A Ga atom (bonded to 4 O; 2.86 Å from the defect) at an O vacancy (charge 0; the missing O was bonded to 1 Ga and 2 Zn; nearest metals Ga at 1.4 Å, Zn at 1.8 Å, Zn at 1.9 Å, Ga at 2.9 Å and Ga at 3.0 Å) in a-InGaZnO<sub>4</sub> (cooling rate 3 K/ps) was studied in LAK on r2SCAN geometries (remark: such values missed their lab check; a learned potential made the glass), where its C_Q (e²qQ/h) of ⁷¹Ga equals -13.2 MHz.